1. eta-carbide Nb3Cr3C, Sc atom occupying a Nb lattice site, 1 out of 12: r2SCAN substitution energy E_sub 0.62 eV
2. monoclinic HfGeN2O (No. 8), Si atom occupying a N lattice site (next to 2 Ge and 1 Hf), 1 out of 14: SOGGA11 total spin moment m_s of the cell 1 μB, largest single-site spin moment (m_max) 0.258 μB
3. monoclinic Mo10Si5P (No. 5), neutral vacancy on the Mo sublattice (6-fold site), 32-atom supercell: HSE06 DOS within ~0.4 eV of E_F 0.455 states/eV per atom
4. monoclinic Sn2Ge4SeTe5 (No. 6), neutral vacancy on the Te sublattice (site 5 of 5), 48-atom simulation cell, with respect to the elemental phases: SCAN+rVV10 (remark: doubtful: it includes the strain energy of another functional's geometry) E_form 1.64 eV
5. Ti8C5 (R-3m), Si substituting for C (site 3 of 3), 1 in 10: HSE06 (remark: doubtful: the average over energy may be far from the value at the Fermi level itself, and can even change the other way) DOS within ~0.4 eV of E_F 0.347 states/eV per atom
6. V2Mo2Ge3Si5 (Amm2), Zr substituting for V (next to 3 Ge and 7 Si), 1 in 6: LDA (remark: doubtful: it includes the strain energy of another functional's geometry) substitution energy E_sub 0.32 eV
7. monoclinic Ge11Si (No. 6), neutral vacancy on the Ge sublattice (site 3 of 11), 48-site supercell, μ_Si at the Si-rich limit: WC (remark: doubtful: it includes the strain energy of another functional's geometry) E_form 2.25 eV
8. monoclinic Gd2SCl4 (No. 15): HSE06 largest single-site spin moment (m_max) 7.008 μB
9. rhombohedral Sc2CSe (No. 160), (11-20)-oriented surface, film 5.6 angstroms in thickness: PET-OMat-S (machine-learned potential) specific surface energy 0.69 J/m²
10. SbSeCl, Br atom occupying a Cl lattice site in a sheet, 1 out of 12: r2SCAN substitution energy E_sub 0.20 eV
11. monoclinic Cd2Zn4SSe5 (No. 8), Hg atom occupying a Zn lattice site (site 4 of 4), 1 out of 12: HSE06 substitution energy E_sub 1.24 eV
12. rhombohedral intermetallic Y2Ir3Zn (No. 166), neutral interstitial O atom, 24-atom simulation cell, with respect to the elemental phases: HSE06 (remark: doubtful: it includes the strain energy of another functional's geometry) E_form -1.66 eV
13. rhombohedral intermetallic MnFe2Ni (No. 166), (11-20)-oriented surface, film 3.6 angstroms in thickness: r2SCAN (remark: doubtful) specific surface energy 2.10 J/m²
14. hexagonal CaBSi (No. 187), (11-20)-oriented surface, film 10.6 angstroms in thickness: LDA work function φ 3.62 eV
15. Y2MnPt3Al4 (C222): HSE12s DOS within ~0.4 eV of E_F 0.492 states/eV per atom, spin polarization near the Fermi level -1.23 %, largest single-site spin moment (m_max) 4.353 μB
16. rhombohedral sodium silver thallium fluoride NaAgTl2F6 (No. 146), In atom occupying a Tl lattice site (6-fold site), 1 out of 6: r2SCAN+rVV10 calculated width of the largest electronic gap close to E_F 2.156 eV, calculated energy gap between occupied and unoccupied states 2.156 eV
17. rhombohedral germanium telluride (No. 166), two-dimensional structure, 1L: HSE06 EA 3.70 eV [lab value: GeTe (R3m): electron affinity 4.2 eV (2e+20 carriers per cm³, from Al-Al2O3-GeTe junction, tunnelling)]
18. tetragonal lanthanum gold nitride LaAuN (No. 129), (100)-oriented surface, film 7.3 angstroms in thickness: PBEsol specific surface energy 1.31 J/m²
19. monoclinic intermetallic NiPt7Al4 (No. 6): EAM (force field) (remark: doubtful: it relaxed to a cell whose proportions differ from the given one's by over 8%) Hill shear modulus 59.85 GPa, E_Hill 164.4 GPa, highest Γ-point phonon frequency of the simulation cell 303.2 cm⁻¹, mixing energy relative to Ni2Al and Pt2Al in the Pnma structure -26.06 meV atom⁻¹, VRH Poisson's ratio 0.373, v_L (polycrystal) 4.530 km s⁻¹
20. orthorhombic yttrium manganese iron germanide Y2Mn3FeGe4 (No. 21): r2SCAN (remark: doubtful: it includes the strain energy of another functional's geometry) mixing energy relative to YMn2Ge2 and YFe2Ge2 in the I4/mmm structure -20.94 meV atom⁻¹
21. CuWO3F2 (P21/m), Ni substituting for Cu, 1 in 4: DSH calculated width of the largest electronic gap close to E_F 5.862 eV, calculated energy gap between occupied and unoccupied states 5.862 eV, total spin moment m_s of the cell 5 μB, largest single-site spin moment (m_max) 1.849 μB
22. tetragonal cadmium oxide (No. 87), (101)-oriented surface, film 10.4 angstroms in thickness: HSE06 EA 4.32 eV
23. triclinic BiSbSTe2 (No. 1): HSEsol calculated width of the largest electronic gap close to E_F 0.899 eV, calculated energy gap between occupied and unoccupied states 0.899 eV
24. WPd4, (001) film, about 8 Å thick, with Pt for the outermost Pd: PBEsol mean nearest-neighbour distance 2.602 Å, distance between the outermost atomic planes 5.772 Å, nearest-neighbour separation between a substitutional atom and the host film 2.620 Å
25. tetragonal intermetallic YRh2Zn2 (No. 127), (100)-oriented surface, film 18.0 angstroms in thickness: HSE06 (remark: doubtful: it includes the strain energy of another functional's geometry) specific surface energy 1.74 J/m²
26. tetragonal lanthanum manganese iron silicide LaMnFeSi2 (No. 119), (100)-oriented surface, film 7.9 angstroms in thickness: PET-OMat-S (machine-learned potential) specific surface energy 1.60 J/m²
27. AuCu I, (101)-oriented surface, film 6.6 angstroms in thickness: HSE06 calculated band gap E_g 0.00 eV
28. cubic intermetallic Ti2MoPd (No. 225), (110)-oriented surface, film 6.6 angstroms in thickness: PBEsol DOS within ~0.2 eV of E_F 0.977 states/eV per atom
29. hexagonal intermetallic Ti2PtAgAl2 (No. 187), (11-20)-oriented surface, film 8.8 angstroms in thickness: HSE03 calculated band gap E_g 0.00 eV
30. trigonal intermetallic Ta3MoZn8 (No. 156), neutral vacancy on the Zn sublattice (site 4 of 4), 36-atom supercell: BEEF-vdW DOS within ~0.4 eV of E_F 0.503 states/eV per atom
31. tetragonal rubidium mercury oxide Rb2HgO2 (No. 139): HSE12 calculated width of the largest electronic gap close to E_F 4.082 eV, calculated energy gap between occupied and unoccupied states 4.082 eV
32. trigonal B4P3As (No. 156), (11-20)-oriented surface, film 6.5 angstroms in thickness: r2SCAN specific surface energy 1.55 J/m²